Simulation summary

Q: What does PBEsol give for a Se dopant on a Cl site (Se_Cl) in Eu2H3Cl (P-3m1) (substitution level 1/4)?
A: The lattice constant a is 3.934 Å, the c-axis lattice parameter is 6.609 Å, the average of the 14 shortest interatomic distances from the doping site is 3.156 Å and the volumetric strain based on volume per atom is 0.612 %.

Task: estimate the r²SCAN result for a Cr dopant on a Fe site (Cr_Fe) in ZrFe3B2 (P6/mmm) (substitution level 1/18).
Answer: lattice constant a 4.796 Å, c-axis lattice parameter 3.238 Å, average of the 4 shortest interatomic distances from the doping site 2.171 Å and volumetric strain based on volume per atom 0.768 %

Task: estimate the r²SCAN result for Hf3Ta4C7 (P1).
Answer: lattice constant a 3.203 Å, b 3.204 Å and c-axis lattice parameter 18.43 Å

Q: What does r²SCAN give for Hf2PdAu3 (P4mm)?
A: The lattice constant a is 3.522 Å and the c-axis lattice parameter is 8.668 Å.

Task: estimate the r²SCAN result for an Ir dopant on a vanadium site (Ir_V) in D022 VPt3 (20% Ir doping).
Answer: lattice constant a 3.872 Å, c-axis lattice parameter 7.896 Å, average of the 12 shortest interatomic distances from the doping site 2.770 Å and volumetric strain based on volume per atom 0.453 %

Task: estimate the r²SCAN result for Nb substituting for Ti (next to 12 Ti) in Ti4Zn (I4/mmm) (1 in 20).
Answer: lattice constant a 2.901 Å, c-axis lattice parameter 19.72 Å, average of the 12 shortest interatomic distances from the doping site 2.923 Å and volumetric strain based on volume per atom 0.075 %

Q: What does r²SCAN give for Ca3Pd2 (R-3)?
A: The lattice constant a is 8.920 Å and the c-axis lattice parameter is 16.89 Å.
When Ca3Pd2 (R-3) is measured, a = 8.939, c = 16.9 Å (hR45).

Task: estimate the r²SCAN result for Mo2CoAl9 (P1).
Answer: lattice constant a 4.842 Å, b 4.842 Å and c-axis lattice parameter 9.079 Å

Q: What does r²SCAN give for a Ni dopant on an Ir site (Ni_Ir) (next to 12 Ir) in Ir7Ga (Fm-3m) (14.3% Ni doping)?
A: The lattice constant a is 7.620 Å, the average of the 12 shortest interatomic distances from the doping site is 2.694 Å and the volumetric strain based on volume per atom is -2.452 %.

Q: What does r2SCAN+rVV10 give for 4Hc-tantalum diselenide (P63mc)?
A: The lattice constant a is 3.451 Å and the c-axis lattice parameter is 25.80 Å.
Experiment gives it a = 3.436, c = 25.532 Å (4Hc).

Task: estimate the r²SCAN result for a Sb dopant on a Se site (Sb_Se) in ordered Mg0.25Cd0.75Se (P-43m) (substitution level 1/16).
Answer: lattice constant a 6.114 Å, average of the 4 shortest interatomic distances from the doping site 2.758 Å and volumetric strain based on volume per atom 1.401 %

Task: estimate the HSE06 result for Sr substituting for Ca (site 2 of 2) in two-layer pseudowollastonite (CaSiO3) (C2/c) (1 in 6).
Answer: lattice constant a 11.89 Å, b 6.951 Å, c-axis lattice parameter 10.59 Å, average of the 8 shortest interatomic distances from the doping site 2.606 Å and volumetric strain based on volume per atom 2.182 %